Computed values

We ran MACE-MPA-0 (machine-learned potential) on V₄Rh (C2/m) and found that its bulk modulus B0 is 207 GPa. We ran DFT (PBEsol) on TiPd₂ (I4/mmm) (+1% uniaxial deformation along [100]) and found that its volume per atom is 14.8 Å³ per atom. When ScLa₂ (C2/c) is calculated with MS2, the density of electronic states g(E) within roughly 0.2 eV on either side of the Fermi level is 1.731 states/eV per atom. We ran PET-OMat-S (machine-learned potential) on Sc₄Ga₃Si₅ (Cm) (remark: without LO-TO splitting) and found that its highest phonon wavenumber at q = 0 (without LO–TO splitting) is 320 cm-1.